{"compound": "β-Ga2O3 (C2/m) with H on 5.56% of the O sites (3.2×10²¹ cm⁻³)", "system": "periodic array of neutral dopants, site beside 3 Ga (1 of them tetrahedral), at the undoped r2SCAN lattice, site symmetry m, no spin-orbit coupling", "method": "r²SCAN", "remark": "not checked against measurements; another form is close in energy, and other methods may prefer it; its carriers are neither clearly free nor bound", "shift of the valence band maximum on doping, referenced to the host atomic cores [eV]": -0.099, "spectral weight retained by the valence band edge [%]": 82, "H share of the VB edge [%]": 0.1, "E_C(doped) − E_C(undoped) with the host cores aligned [eV]": 0.413, "unfolded spectral weight of the conduction band minimum [%]": 89, "H character at the bottom of the conduction band [%]": 3.1}
{"compound": "Te-doped Si (Fd-3m, 9.2×10²⁰ cm⁻³, 1.85 at.% substitutional Te)", "system": "periodic charge-neutral doping, pristine r2SCAN lattice constants, SOC not included", "method": "r²SCAN", "remark": "not checked against measurements", "shift of the valence band maximum on doping, referenced to the host atomic cores [eV]": -0.105, "spectral weight retained by the valence band edge [%]": 97, "Te share of the VB edge [%]": 3.2, "E_C(doped) − E_C(undoped) with the host cores aligned [eV]": -0.162, "unfolded spectral weight of the conduction band minimum [%]": 87, "Te character at the bottom of the conduction band [%]": 7.2}
{"compound": "4H-SiC (P63mc) with Sb on 2.78% of the Si sites (1.3×10²¹ cm⁻³)", "system": "periodic array of neutral dopants, site beside 4 C (quasi-cubic), at the undoped r2SCAN lattice, site symmetry 3m, no spin-orbit coupling", "method": "r²SCAN", "remark": "not checked against measurements; another form is close in energy, and other methods may prefer it", "shift of the valence band maximum on doping, referenced to the host atomic cores [eV]": -0.050, "spectral weight retained by the valence band edge [%]": 99, "Sb share of the VB edge [%]": 1.1, "E_C(doped) − E_C(undoped) with the host cores aligned [eV]": -0.105, "unfolded spectral weight of the conduction band minimum [%]": 99, "Sb character at the bottom of the conduction band [%]": 7.2}
{"compound": "Te-substituted 3C-SiC (F-43m, 1.56% of the Si sublattice, dopant concentration 7.6×10²⁰ cm⁻³)", "system": "periodic charge-neutral doping, pristine r2SCAN lattice constants, SOC not included", "method": "LAK on r²SCAN geometries", "remark": "not checked against measurements", "shift of the valence band maximum on doping, referenced to the host atomic cores [eV]": -0.043, "spectral weight retained by the valence band edge [%]": 98, "Te share of the VB edge [%]": 0.2, "E_C(doped) − E_C(undoped) with the host cores aligned [eV]": -0.173, "unfolded spectral weight of the conduction band minimum [%]": 97, "Te character at the bottom of the conduction band [%]": 9.2}
{"compound": "SnO2 (P42/mnm) with a substitutional germanium concentration of 1.1×10²¹ cm⁻³ (4.17% of the tin positions)", "system": "periodic charge-neutral doping, pristine r2SCAN lattice constants, SOC not included", "method": "r²SCAN", "remark": "not checked against measurements", "shift of the valence band maximum on doping, referenced to the host atomic cores [eV]": 0.057, "spectral weight retained by the valence band edge [%]": 97, "Ge share of the VB edge [%]": 0.0, "E_C(doped) − E_C(undoped) with the host cores aligned [eV]": -0.079, "unfolded spectral weight of the conduction band minimum [%]": 99, "Ge character at the bottom of the conduction band [%]": 3.0}
{"compound": "β-Ga2O3 (C2/m) with Sc on 1.67% of the Ga sites (6.3×10²⁰ cm⁻³)", "system": "periodic array of neutral dopants, site beside 6 O, at the undoped r2SCAN lattice, no spin-orbit coupling", "method": "TASK on r²SCAN geometries", "remark": "not checked against measurements", "shift of the valence band maximum on doping, referenced to the host atomic cores [eV]": -0.008, "spectral weight retained by the valence band edge [%]": 99, "Sc share of the VB edge [%]": 0.1, "E_C(doped) − E_C(undoped) with the host cores aligned [eV]": 0.057, "unfolded spectral weight of the conduction band minimum [%]": 98, "Sc character at the bottom of the conduction band [%]": 0.2}
{"compound": "Te-doped Si (Fd-3m, 2.3×10²⁰ cm⁻³, 0.463 at.% substitutional Te)", "system": "periodic charge-neutral doping, pristine r2SCAN lattice constants, SOC not included", "method": "r²SCAN", "remark": "not checked against measurements; its carriers are neither clearly free nor bound", "shift of the valence band maximum on doping, referenced to the host atomic cores [eV]": -0.024, "spectral weight retained by the valence band edge [%]": 99, "Te share of the VB edge [%]": 0.6, "E_C(doped) − E_C(undoped) with the host cores aligned [eV]": -0.072, "unfolded spectral weight of the conduction band minimum [%]": 89, "Te character at the bottom of the conduction band [%]": 4.6}
{"compound": "Sn-doped Si (Fd-3m, 2.3×10²⁰ cm⁻³, 0.463 at.% substitutional Sn)", "system": "periodic charge-neutral doping, pristine r2SCAN lattice constants, SOC not included", "method": "r²SCAN", "remark": "not checked against measurements", "shift of the valence band maximum on doping, referenced to the host atomic cores [eV]": 0.010, "spectral weight retained by the valence band edge [%]": 99, "Sn share of the VB edge [%]": 1.3, "E_C(doped) − E_C(undoped) with the host cores aligned [eV]": 0.000, "unfolded spectral weight of the conduction band minimum [%]": 100, "Sn character at the bottom of the conduction band [%]": 0.7}